First-principles data

We ran PBEsol+DMFT on WRhNi6 in I4/mmm and found that its largest lasting moment of a d shell in the paramagnet is 0.289 μB, its largest instantaneous moment of a d shell is 1.235 μB and its mass enhancement of the quasiparticles is 1.829.

When the (110) surface of LiMgN in F-43m (7.0 Å film) is calculated with r²SCAN, the ionization energy is 4.00 eV.

When Se substituting for Sb in InGaAsSb in P2221 (1 in 8) is calculated with r²SCAN, the lattice constant a is 6.120 Å, the lattice constant b is 6.131 Å, the lattice constant c is 6.100 Å, the mean distance from the doped site to its 4 nearest neighbours is 2.685 Å and the change in volume per atom is -0.276 %.

When Ru substituting for V in tetragonal scheelite BiVO4 in I41/a (1 in 4) is calculated with PBEsol+SOC (remark: doubtful: the moment doesn't fit the electron count, so bands are partly filled on this k-mesh), the net spin moment of the cell is 1.647 μB, the largest spin moment on one atom is 0.983 μB and the largest orbital moment on one atom, in size is 0.036 μB.

When a (10-10)-oriented film of TiTaAl (about 8 Å thick, with Cd for the outermost Al) is calculated with PBEsol, the mean distance to the nearest neighbour is 2.626 Å, the height between the outermost atoms is 6.984 Å and the distance from a replaced site to the nearest atom of the rest of the film is 2.725 Å.

When As substituting for Se (site 2 of 2) in ordered In2S1.5Se1.5 in C2 (1 in 9) is calculated with HSE06, the calculated gap between filled and empty levels is 0.000 eV.

We ran r²SCAN+SOC on a neutral native Cu interstitial in La4Pt3Cu in Pmm2 (32-atom cell, from the pure elements) (remark: doubtful: it includes the strain energy of another functional's geometry) and found that its formation energy is 0.82 eV.

When Pb5S2SeTe2 in C2/m is calculated with r²SCAN, the formation energy is -0.59 eV per atom.

When the (001) CaTiF6 surface in Fm-3m (12.3 Å film) is calculated with LDA, the surface energy is 0.41 J/m².

We ran MACE-MPA-0 (machine-learned potential) on the (100) Ag5Cu3 surface in I4mm (7.9 Å film) and found that its surface energy is 0.89 J/m².

When the (110) Ni2AgAl3 surface in P4/mmm (10.2 Å film) is calculated with PBEsol (remark: doubtful), the density of states within about 0.2 eV of the Fermi level is 0.404 states/eV per atom.

We ran r²SCAN on a neutral vacant O site (4-fold site) in Ba3SiO5 in P-43m (36-atom cell) and found that its calculated widest gap near the Fermi level is 2.404 eV and its calculated gap between filled and empty levels is 2.404 eV.

We ran PBEsol on the (100) Ca2Cu2Ga surface in Immm (4.2 Å film) and found that its work function is 2.96 eV.

When the (311) Pd3In surface in Pm-3m (6.0 Å film) is calculated with r²SCAN+SOC (remark: doubtful: it includes the strain energy of another functional's geometry), the surface energy is 1.48 J/m².

We ran r²SCAN on BaMnP in P4/nmm (remark: doubtful: it includes the strain energy of another functional's geometry) and found that its formation energy is -0.74 eV per atom.

When the (010) beta-NaGaO2 surface (10.8 Å film) is calculated with PBEsol+D3, the electron affinity is 3.21 eV.

We ran r²SCAN+D4 on a two-dimensional structure of MgTe in R-3m (4 layers) and found that its ionization energy is 5.82 eV.

When the (100) Ca4FeO5 surface in I4/m (14.7 Å film) is calculated with r²SCAN, the mean distance to the nearest neighbour is 2.208 Å, the distance between the film's outermost nuclei is 14.25 Å and the shortest distance between two atoms is 2.052 Å.

We ran AM05 on a neutral Ti vacancy (next to 6 C) in Ti4C3O in R-3m (32-atom cell, from the pure elements) (remark: doubtful: it includes the strain energy of another functional's geometry) and found that its formation energy is 7.52 eV.

When P substituting for O (site 3 of 4) in La3AlO6 in Cmc21 (1 in 24) is calculated with r²SCAN, the net spin moment of the cell is 1 μB and the largest spin moment on one atom is 0.411 μB.

When Pb substituting for Ga in ordered In0.75Ga0.25Te in Cmmm (1 in 4) is calculated with vdW-DF2, the density of states within about 0.4 eV of the Fermi level is 0.440 states/eV per atom.

When a neutral Cu interstitial in Co4B6O13 in I-43m (46-atom cell) is calculated with PBEsol (remark: not the ground state), the net spin moment of the cell is 23 μB and the largest spin moment on one atom is 2.450 μB.

We ran HISS on TiSn3SAsSe6 in Cm (close pair) (remark: doubtful: it includes the strain energy of another functional's geometry) and found that its interaction energy of the pair (negative for attraction) is -1.282 eV.

We ran PBE0 on Be substituting for Mg in γ-Mg2GeO4 (1 in 8) and found that its calculated widest gap near the Fermi level is 5.529 eV and its calculated gap between filled and empty levels is 5.529 eV. As measured, Mg2GeO4 (spinel, Fd-3m) has an optical gap of 5.1 eV (film, spectroscopic ellipsometry).